Computed values

compound, case, method, remark, result
"Si(100)-(2×1), with one NH2 and one H on each dimer, and every NH2 on the same side of the row", "surface Si atom (bonded to H and 2 Si, and to O of the adsorbate; 1.6 Å below the adsorbate-free surface's top heavy atom) beside reacted MoO2Cl2 (split into Cl2MoO (on N) and O (on Si)), coverage 0.85 per nm²", r²SCAN ΔSCF on r²SCAN+rVV10 geometries, "its lab check passed, but had no case like this; other products may be lower", "Si 2p3/2 BE (vs. E_vac of the adsorbate-free surface, one-point calibration to experiment) 104.51 eV; Si 2p3/2 relative binding energy (substrate line set to zero) 1.26 eV; Si 2p3/2 initial-state shift vs. the substrate line 0.63 eV; final-state contribution to the Si 2p3/2 core-level shift relative to the substrate peak 0.63 eV"
dried a-SiO2 slab with a free OH coverage of 1.4 nm⁻² and strained Si exposed at the surface, "surface Si atom (bonded to 4 O, and to O of the adsorbate; 0.8 Å below the adsorbate-free surface's top heavy atom) beside intact adsorbed Hf(MeCp)2Me(OMe), coverage 0.69 × 10¹⁴ cm⁻²", HSE06 ΔSCF on r²SCAN+rVV10 geometries, "its lab check passed, but had no case like this; one small patch, and a learned potential made the glass; the surface is metastable, as it has a lower form", "Si 2p3/2 BE (vs. E_vac of the adsorbate-free surface, one-point calibration to experiment) 108.94 eV; Si 2p3/2 relative binding energy (substrate line set to zero) 0.09 eV"
β-Si3N4(0001) with 6.0 F and 6.0 NH per nm², surface Si atom (bonded to F and 3 N; 1.3 Å below the surface's top heavy atom; one of 9 alike), HSE06 ΔSCF on r²SCAN+rVV10 geometries, "its lab check passed, but had no case like this", binding energy Eb of the silicon 2p3/2 level with respect to the vacuum level on a scale anchored to one measured peak 107.52 eV; Si 2p3/2 relative binding energy (substrate line set to zero) 0.66 eV
clean Si-Co-Si trilayer-terminated CoSi2(111), "surface Si atom (bonded to 3 Co and Si, and to C of the adsorbate; level with the adsorbate-free surface's top heavy atom) beside intact adsorbed MgCp2, coverage 0.91 × 10¹⁴ cm⁻²", r²SCAN ΔSCF on r²SCAN+rVV10 geometries, "its lab check passed, but had no case like this; partly dissociated, with a bond stretched by over 18%", Fermi-referenced Si 2p3/2 XPS binding energy calibrated to a single measured peak 99.27 eV; Si 2p3/2 relative binding energy (substrate line set to zero) -0.12 eV; Si 2p3/2 initial-state shift vs. the substrate line -0.03 eV; final-state contribution to the Si 2p3/2 core-level shift relative to the substrate peak -0.09 eV
clean NiSi(010) slab (Miller indices referred to the Pnma cell with b shortest), "surface Si atom (bonded to 4 Ni and Si, and to Br of the adsorbate; 0.1 Å above the adsorbate-free surface's top heavy atom) beside reacted HBr (split into Br (on Si) and H (on Si)), coverage 0.89 × 10¹⁴ cm⁻²", r²SCAN ΔSCF on r²SCAN+rVV10 geometries, "its lab check passed, but had no case like this; the thin slab distorts; the surface is metastable, as it has a lower form; other products may be lower", Fermi-referenced Si 2p3/2 XPS binding energy calibrated to a single measured peak 99.76 eV; Si 2p3/2 relative binding energy (substrate line set to zero) 0.19 eV; Si 2p3/2 initial-state shift vs. the substrate line 0.14 eV; final-state contribution to the Si 2p3/2 core-level shift relative to the substrate peak 0.05 eV